When CrNb5 [Cmmm] is calculated with r2SCAN meta-GGA, the a is 4.707 angstrom, the b is 13.35 angstrom, the length of lattice vector c is 3.240 angstrom, the density is 8.428 g/cm³, the nearest-neighbor distance averaged over all atoms is 2.687 angstrom and the minimum first-shell distance around Cr is 2.636 angstrom.

We ran DFT (PBEsol) on Rb2TiBr4I2 [C2/m] and found that its a is 13.23 angstrom, its b is 7.501 angstrom, its length of lattice vector c is 7.551 angstrom, its density is 4.263 g/cm³, its nearest-neighbor distance averaged over all atoms is 2.805 angstrom and its β angle of the conventional unit cell is 124.5 deg.